Simulation summary

Within r2SCAN+rVV10, the reaction Si-C + HBr → Si-Br + H-C of one molecule with one Si-C bond in amorphous Si40C44H60 (SiC:H, [H] = 42 at.%) (one representative site: d(Si–C) = 1.92 Å, attacked Si neighbors 4 C, leaving C neighbors 2 H + 2 Si, ∠Si–C–X = 103°, 109°, 120° from this bond) (remark: the glass is a bond-switching model; the highest of 2 saddles; a higher saddle may lie on the way) is found to have a calculated gap of the cell at Γ (at the transition state) of 2.99 eV.
Within PBE0-D3(BJ) on r2SCAN+rVV10 geometries, the reaction Ga-O + H2O → Ga-OH + H-O of one molecule with one Ga-O bond in amorphous InGaZnO4 (at one 1.87 Å bond picked as typical, with the attacked Ga bonded to 5 O, and the leaving O to 1 Ga, 2 Zn and 1 In at angles of 103°, 106° and 131° to the bond) (remark: a learned potential made the glass) is found to have a calculated gap of the cell at Γ (before the molecule comes) of 3.24 eV and a calculated gap of the cell at Γ (with the molecule beside it, before it reacts) of 3.43 eV.
The reaction P-O + H2S → P-SH + H-O of one molecule with one P-O bond in B- and P-doped silica glass with B:P:Si = 3:2:14 (simulated as Si28B6P4O75) (single representative site, bond length 1.59 Å, bond angle 129° at the leaving O, nearest neighbors 4 O for the attacked P and 1 P and 1 Si for the leaving O) was studied in PBE0-D3(BJ) on r2SCAN+rVV10 geometries (remark: the glass is a bond-switching model; the highest of 2 saddles; a higher saddle may lie on the way), where its calculated gap of the cell at Γ (at the transition state) equals 7.08 eV.